DFT results

## zirconia (ZrO2) in Pca2_1, No. 29, Ba_Zr
r2SCAN results
remark: this charge state isn't settled
distance between Ba and its nearest neighbor O in the +4 charge state: 2.48 Å
Ba displacement from the ideal lattice site, charge state +4: 0.46 Å
distance between Ba and its nearest neighbor O in the +1 charge state: 2.46 Å
Ba displacement from the ideal lattice site, charge state +1: 0.42 Å
distance between Ba and its nearest neighbor O in the -1 charge state: 2.33 Å
Ba displacement from the ideal lattice site, charge state -1: 0.24 Å

## reaction Rh(acac)(CO)2(g) + 2 Al(CH3)2Cl(g) → RhAl(s) + Al(CH3)Cl2(g) + CH3CCC(CH3)O(g) + C2H2(g) + 3 CO(g) + 4 H2(g), acac: acetylacetonate
rev-vdW-DF2 results
remark: this method missed its lab check, putting depositions too far uphill
reaction energy from total electronic energies: 6.53 eV
reaction free energy at 200 °C with each gas at 1 bar: 1.18 eV
reaction free energy at 300 °C with each gas at 1 bar: 0.27 eV
reaction free energy at 400 °C with each gas at 1 bar: -0.65 eV

## clean (111) facet of Cu, Hf(NO3)4 adsorbed on a full inhibitor layer of butanethiol (bound by BuSH → C4H9S* + ½ H2; 6.1 per nm²), 1.48 nm² cell, gas at 10 Pa
transition-state theory on optB88-vdW//r²SCAN+rVV10 results
remark: not checked against measurements; with estimated vibrations
log10 of the equilibrium fractional coverage of the molecular (non-dissociated) precursor state at 250 °C, ignoring its reactions: -6.1

## Al(Me-amd)(C2H5)2 adsorbed on Al-terminated RuAl(100), Me-amd: N,N'-dimethylacetamidinate
optB88-vdW//rev-vdW-DF2 results
remark: the same calculation in rev-vdW-DF2 missed its lab check on binding energies
Gibbs adsorption energy within the harmonic approximation at 200 °C and 10 Pa: -0.17 eV
Gibbs adsorption energy within the harmonic approximation at 300 °C and 10 Pa: 0.19 eV
Gibbs adsorption energy within the harmonic approximation at 400 °C and 10 Pa: 0.56 eV

## reaction SiHN(C(CH3)(NCH3))(CH3)* → SiN(C(CH3)(NCH3))(CH3)* + H* on Sc/Si-terminated ScSi(010) (axes c < a < b)
rev-vdW-DF2 results
remark: not checked against measurements; the program warned about an electronic state
reaction energy for separately adsorbed reactants and products: -0.18 eV

## CN adlayer on the Ni-terminated δ-Ni2Si(100) surface (lattice parameters b < a < c), 1.05 nm² cell
r²SCAN+rVV10//rev-vdW-DF2 results
remark: not checked against measurements; the surface itself rearranges; at best metastable in rev-vdW-DF2; may be far too high, as forms that rebuild the surface were set aside
adlayer formation energy per adsorbate at 11.5 nm⁻², from CH4(g), NH3(g) and H2(g): 3.45 eV

## amorphous InGaZnO4 of low density (4.75 g/cm³), O atom (bonded to 1 In, 1 Ga and 1 Zn; 2.65 Å from the defect) at interstitial H (charge -1; as H on metal; nearest metals Ga at 1.6 Å, Zn at 2.4 Å, Ga at 3.3 Å, Zn at 3.4 Å and Zn at 3.5 Å)
LAK on r²SCAN geometries results
remark: such values missed their lab check; a learned potential made the glass; usually not the lowest form at this charge
¹⁷O quadrupole coupling C_Q (eQV_zz/h): 3.82 MHz

## amorphous-phase HfO2, θ(F) = 6.7 nm⁻², ligand transfer F* + SiBr4 → Br* + SiFBr3, which hands Br to a top Hf atom (originally bonded to 5 F and 1 O), 1.19 nm² cell
r²SCAN+rVV10 results
remark: one patch of a glass that a learned potential made; the surface is metastable, as it has a lower form
Bader charge on the reacting Hf atom in the transition state: 2.77 e
Bader charge on the reacting F atom in the transition state: -0.87 e
Bader charge on the reacting Si atom in the transition state: 2.74 e
Bader charge on the reacting Br atom in the transition state: -0.59 e

## CH2CHCH/Rh(211) adsorption system
RPBE//rev-vdW-DF2 results
remark: the same calculation in rev-vdW-DF2 missed its lab check
energy of formation from CH4(g) and H2(g): 3.33 eV

## non-crystalline SiBCN with 8 atom % H (represented by Si28B24N54C8H10), reaction B-C + H2 → B-H + H-C of one molecule with one B-C bond, at one 1.64 Å bond picked for a low transition state, with the attacked B bonded to 1 N and 2 C, and the leaving C to 2 B and 2 Si at angles of 91°, 117° and 121° to the bond
r²SCAN+rVV10 results
remark: the glass is a bond-switching model; this glass's gap and easiest reactions may be those of defects
zero-point contribution to the precursor-state energy (referenced to the gas-phase molecule and pristine glass): 0.04 eV
zero-point contribution to the energy of reaction (referenced to the isolated molecule and pristine glass): 0.29 eV

## rhombohedral LaAlO3 in R-3c, interstitial H, charge +1, atom: Al with 6 O at 1.81 to 2.07 Å, 2.0 Å from the defect
r²SCAN ΔSCF results
remark: such values missed their lab check, which had only other elements
EB(Al 2p) − EB(Al 2p, perfect crystal): 0.36 eV
initial-state Al 2p binding-energy shift with respect to the pristine crystal: 0.36 eV
final-state term of the Al 2p CLS (referenced to the defect-free bulk): 0.00 eV

## O⁺ + Ag + 2e⁻ channel in the electron ionization of gas-phase AgO
PBE0-D3(BJ)//ωB97X-D3(BJ) results
remark: not checked against measurements
0 K thermochemical limit for the reaction: 15.74 eV

## Co/Si-terminated B20 CoSi(100) with a flat, clean surface, cut with its top layer 1.32 Å above the next (Co/Si) layer, primitive surface cell
r²SCAN + Boltzmann transport results
remark: this method missed its lab check on pure metals; leaves out conduction by topological surface states
1 - p (0 for a specular surface): 0.162
thickness-normalized surface resistivity contribution, Δρ·t per surface, thick film, current-direction average: 33.14 μΩ cm nm
single-surface contribution to Δρ·d in a thick film with current along the better-conducting of two orthogonal in-plane axes: 32.54 μΩ cm nm
single-surface Δρ × thickness of a thick film, current along the less conductive of two orthogonal surface axes: 33.75 μΩ cm nm
1 - p, unrelaxed (0 for a specular surface): 0.168
(ρ − ρ_bulk)·d per surface of a thick film in the fully diffuse limit: 204.40 μΩ cm nm

## Ta(110)/w-AlN(0001)/Ta(110) capacitor in short circuit, 8 cation planes thick, bcc Ta strained to fit the film, abrupt single-domain model
LDA on r²SCAN+rVV10 geometries results
remark: the same calculation in r2SCAN+rVV10 missed its lab check; includes any change in the interface's bonding
n-type SBH difference between polarization states (away from minus toward the electrode): -0.51 eV

## single Sb impurity in carbon-doped silicon oxide (SiCOH) with 25% CH2 bridging, mean over cells' lowest sites
r2SCAN results
remark: not checked against measurements; the glass is a bond-switching model
(+/0) charge transition level above the VBM: 1.79 eV
(0/-) charge transition level above the VBM: 4.10 eV

## antimony adatom on titanium (0001), unreacted with the surface
RPBE results
remark: the same calculation in r2SCAN+rVV10 missed its lab check; the slab's magnetism may be an artefact
adatom binding energy Eb, free-atom reference (positive = bound): 3.95 eV

## NH2/NH-terminated amorphous Si3N4 (4.3 NH2/nm², 4.3 NH/nm²), MoO2Cl2 adsorbed on a full inhibitor layer of hexafluoroacetylacetone (enol) (bound by Hhfac + NH2* → C5HO2F6* + NH3; 1.7 per nm²), less one molecule per cell,, 1.16 nm² cell
optB88-vdW//r²SCAN+rVV10 results
remark: not checked against measurements; one patch of a glass that a learned potential made; the slab has a lower form
molecular adsorption energy (negative if bound): -1.22 eV

## single Ru adatom on a pseudomorphic W monolayer on Ru(0001)
transition-state theory on PBEsol with r²SCAN+rVV10's prefactor results
remark: not checked against measurements; the added element's arrangement is assumed
single-path hopping rate in the most favorable direction at 25 °C: 370000 s⁻¹
single-path hopping rate in the most favorable direction at 100 °C: 9.2e+06 s⁻¹
single-path hopping rate in the most favorable direction at 250 °C: 3.5e+08 s⁻¹
single-path hopping rate in the most favorable direction at 400 °C: 2.7e+09 s⁻¹

## amorphous Ga-Zn oxide (Ga:Zn = 1:2), Zn atom (bonded to 5 O; 3.26 Å from the defect) at interstitial H (charge -1; as H on metal; nearest metals Zn at 1.6 Å, Zn at 1.8 Å, Ga at 2.8 Å, Ga at 2.9 Å and Ga at 3.1 Å)
HSE06 on r²SCAN geometries results
remark: such values missed their lab check; a learned potential made the glass; usually not the lowest form at this charge
nuclear quadrupole coupling constant C_Q of ⁶⁷Zn: 16.9 MHz

## Co in P63/mmc, interstitial O, ferromagnetic, most stable site, O next to 6 Co
RPBE results
lowest of the three local vibrational mode energies of O (host atoms fixed): 54 meV
intermediate ħω of the three localized O modes in a rigid host lattice: 56 meV
ħω_max of the three O modes (fixed host): 56 meV

## osmium (Os) in P6_3/mmc, No. 194, freestanding NW (wire axis ∥ [10-10], D = 0.95 nm), 24 atoms per repeat, 300 K, current along the wire
PBEsol on rescaled r²SCAN geometries results
remark: not checked against measurements; functionals differ widely on its moments
ballistic conductance: 6.82 G₀
ballistic Landauer conductance per cross-sectional area G/A: 0.749 ×10¹⁵ S/m²
per-area ballistic conductance ratio (G/A)/(G/A)_bulk: 0.659
relative conductivity σ/σ_bulk (constant-τ approximation, same τ for both): 0.191
ratio of majority-spin to total ballistic conductance: 49 %

## alpha-alumina, N_i, charge -3, no free-carrier scattering, 1e20 defects/cm³, averaged over directions
PBEsol (partly with r²SCAN force constants) + T-matrix and Boltzmann transport results
remark: the same calculation in r2SCAN missed its lab check on dopants that give free carriers; the defect's scattering is probably a little low
lattice thermal conductivity (T = 300 K, boundary mean free path Λb = 20 nm): 9.65 W/mK
lattice thermal conductivity (T = 300 K, boundary mean free path Λb = 100 nm): 14.9 W/mK
lattice thermal conductivity (T = 300 K, boundary mean free path Λb = 1000 nm): 22.2 W/mK

## two-atom system of uncharged C and Na in free space, lowest electronic state found
scalar-relativistic r²SCAN results
HOMO level at 0.3 Å separation: -5.50 eV
HOMO level at 0.35 Å separation: -5.23 eV
HOMO level at 0.4 Å separation: -5.11 eV
HOMO level at 0.45 Å separation: -5.06 eV
HOMO level at 0.5 Å separation: -4.85 eV
HOMO level at 0.6 Å separation: -4.14 eV

## amorphous In-Ga-Zn oxide (In:Ga:Zn = 3:1:2), Zn atom (bonded to 4 O at 1.93 to 2.14 Å), defect-free, quenched sample 6
r2SCAN results
remark: such values missed their lab check; a learned potential made the glass
nuclear quadrupole coupling constant C_Q of ⁶⁷Zn: 30.2 MHz
electric field gradient asymmetry parameter: 0.59

## splitting of OF(g) into atomic oxygen and atomic fluorine
CCSD(T)//ωB97X-D3(BJ) results
remark: not checked against measurements
D_0: 2.12 eV

## beta-gallium oxide in C2/m, No. 12, W_Ga, on the Ga site with 6 O neighbours at a mean 2.00 Å, net spin 0 μB at charge +3 and 1 μB at charge +2
DD-r²SCAN + one-dimensional multiphonon theory with HSE06 coupling results
remark: from an extrapolated curve; other routes probably dominate; depends on where the coupling is taken; such values missed their lab check badly, and real capture can be far faster
direct nonradiative multiphonon electron capture cross section at room temperature, initial charge state +3: 4.1e-21 cm²

## gallium zinc oxide (amorphous, 1 Ga per 1 Zn), Zn atom (bonded to 4 O; 3.57 Å from the defect) at an O vacancy holding one H (charge +1; as H on metal; the missing O was bonded to 2 Ga and 2 Zn; nearest metals Zn at 1.6 Å, Zn at 1.9 Å, Ga at 3.1 Å, Zn at 3.1 Å and Ga at 3.2 Å)
LAK on r²SCAN geometries results
remark: such values missed their lab check; a learned potential made the glass; includes a lasting rearrangement of the glass
nuclear quadrupole coupling constant C_Q of ⁶⁷Zn: 15.2 MHz

## CH2CHCHCH* → CHCHCHCH* + H* on the Al-terminated θ-CuAl2(001) surface
RPBE//rev-vdW-DF2 results
remark: not checked against measurements
reaction energy for separately adsorbed reactants and products: 0.64 eV

## gas-phase reaction TeH(NHMe) → TeH2 + HN=CH2
r²SCAN-D4//PBE0-D3(BJ) results
remark: not checked against measurements
ΔrH(298 K): 56.0 kJ mol⁻¹

## gas-phase dissociation SnMe(OMe)3⁻ → SnMe(OMe)2⁻ + OCH3
ωB97M-V//ωB97X-D3(BJ) results
remark: not checked against measurements
dissociation energy (T = 0 K): 1.39 eV

## HfZrO4 in P21, interstitial As, an ordered alloy
r²SCAN with HSE06 band edges results
remark: a lower state may be missing; the guest may have taken a host atom's site
minimum stable charge state: -3 e

## hafnium palladium silicide (HfPdSi) in Pnma, No. 62, r2SCAN structure, axes b < a < c
r2SCAN results
remark: its Fermi surface is small, so slight doping could change this greatly
G/A (ballistic) across (111): 0.0503 ×10¹⁵ S/m²